Q: What does rev-vdW-DF2 give for the SiH2N(CH3)2–H bond-breaking step SiH3N(CH3)2* → SiH2N(CH3)2* + H* on Si-terminated TaSi2(10-12) with 3.9 N(CH3)2 nm⁻² preadsorbed (1.53 nm² cell) (remark: this method missed its lab check on clean surfaces' barriers; an adsorbed state may be short-lived; it may split as it lands; the layer rearranges into a higher form than its reference, and a lower one may exist; no saddle, as the path falls straight to the products; the top lies below the separated reactants or products)?
A: The energy of the proposed path's top above the adsorbed reactant is -0.03 eV.

Task: estimate the r²SCAN result for zinc replacing indium (ZnIn) in bixbyite In2O3 (on the In site with 6 O neighbours at a mean 2.19 Å, net spin 2 μB at charge +1 and 1 μB at charge 0) (remark: the same atoms are lower as another defect; the host also self-traps holes; such energies were too low in their lab check).
Answer: vertical photoionization energy (hole release from charge +1) 0.37 eV